{"compound": "Sb4Se3Te3", "space_group": "Cm", "system": "point defect P(Te) (site 2 of 3), 1 out of 9", "method": "rVV10", "substitution energy [eV]": 0.88}
{"compound": "Ga3P2As", "space_group": "P3m1", "system": "point defect Cd(Ga) (site 4 of 6), 1 out of 18", "method": "HSE06", "remark": "doubtful: it includes the strain energy of another functional's geometry", "substitution energy [eV]": 1.52}
{"compound": "TbNiBC", "space_group": "P4/nmm", "system": "Pd substituting for Ni, 1 in 8", "method": "MACE-MPA-0 (machine-learned potential)", "substitution energy [eV]": 0.06}
{"compound": "coesite (silica)", "space_group": "C2/c", "system": "point defect Be(Si) (site 2 of 2), 1 out of 8", "method": "SevenNet-l3i5 (machine-learned potential)", "substitution energy [eV]": 5.71}
{"compound": "MoAl5", "space_group": "P6322", "system": "Be substituting for Al (site 1 of 3), 1 in 40", "method": "r²SCAN", "substitution energy [eV]": 0.89}
{"compound": "TaRu2In", "space_group": "P4/mmm", "system": "point defect Pb(In), 1 out of 8", "method": "PBEsol", "substitution energy [eV]": 1.64}
{"compound": "La2W3O12", "space_group": "C2/c", "system": "Sc substituting for La, 1 in 4", "method": "revTPSS", "remark": "doubtful: it includes the strain energy of another functional's geometry", "substitution energy [eV]": 1.45}
{"compound": "AgInTe2", "space_group": "I-42d", "system": "Bi substituting for In, 1 in 10", "method": "PET-OMat-S (machine-learned potential)", "substitution energy [eV]": 0.98}
{"compound": "Fe2Si (diiron silicide)", "space_group": "P-3m1", "system": "point defect Al(Fe) (next to 3 Fe and 5 Si), 1 out of 24", "method": "PET-OMat-S (machine-learned potential)", "substitution energy [eV]": 0.92}
{"compound": "WB (tungsten monoboride)", "space_group": "C2/c", "system": "point defect S(B), 1 out of 14", "method": "r²SCAN", "substitution energy [eV]": 4.45}
{"compound": "PuPt2Si2", "space_group": "Cmme", "system": "point defect Al(Si) (4-fold site), 1 out of 12", "method": "PBEsol", "remark": "not the ground state", "substitution energy [eV]": -0.03}
{"compound": "Ta3Mo2", "space_group": "R-3m", "system": "vanadium incorporated on the tantalum sublattice (next to 7 Mo and 7 Ta), 1 out of 21", "method": "r2SCAN+D3(BJ)-ATM", "substitution energy [eV]": 0.24}
{"compound": "In5Ga2P3Sb4", "space_group": "Cm", "system": "point defect Hg(In) (site 3 of 5), 1 out of 15", "method": "LDA", "remark": "doubtful: it includes the strain energy of another functional's geometry", "substitution energy [eV]": 0.42}
{"compound": "MnAl6", "space_group": "Cmcm", "system": "As substituting for Mn, 1 in 4", "method": "PET-OMat-S (machine-learned potential)", "substitution energy [eV]": 2.19}
{"compound": "Nb3Si2", "space_group": "P4/mbm", "system": "Bi substituting for Si, 1 in 12", "method": "rev-vdW-DF2", "remark": "doubtful: it includes the strain energy of another functional's geometry", "substitution energy [eV]": 4.10}
{"compound": "CuAu-ordered copper indium sulfide", "space_group": "P-4m2", "system": "point defect As(In), 1 out of 8", "method": "PET-OMat-S+D3(BJ) (machine-learned potential)", "substitution energy [eV]": 2.08}
{"compound": "La8PtGe5", "space_group": "I-4", "system": "point defect Al(Ge) (site 2 of 2), 1 out of 10", "method": "PET-OMAD-S (machine-learned potential)", "substitution energy [eV]": 1.53}
{"compound": "GaAlO3", "space_group": "Cm", "system": "point defect N(O) (site 1 of 9), 1 out of 27", "method": "SevenNet-l3i5 (machine-learned potential)", "substitution energy [eV]": 4.83}
{"compound": "Ti9NbZn2", "space_group": "P4/mmm", "system": "point defect Mg(Ti) (site 2 of 4), 1 out of 18", "method": "r²SCAN", "substitution energy [eV]": 0.58}
{"compound": "Sc2Cu4Ga3Al", "space_group": "P-4m2", "system": "point defect Ge(Al), 1 out of 4", "method": "HSE06", "substitution energy [eV]": 0.18}
{"compound": "D019 WCo3", "system": "point defect Au(Co), 1 out of 18", "method": "MACE-MPA-0 (machine-learned potential)", "substitution energy [eV]": 1.53}
{"compound": "Pb2STe", "space_group": "Pmc21", "system": "point defect Ga(Pb) (6-fold site), 1 out of 16", "method": "MS0", "remark": "doubtful: it includes the strain energy of another functional's geometry", "substitution energy [eV]": 0.57}
{"compound": "ZrIr2Pd", "space_group": "P4/mmm", "system": "point defect Hf(Zr), 1 out of 8", "method": "PET-OMat-S (machine-learned potential)", "substitution energy [eV]": -0.21}
{"compound": "MgLa2Ga2", "space_group": "P4/mbm", "system": "point defect Li(Ga), 1 out of 12", "method": "PBEsol", "substitution energy [eV]": 1.25}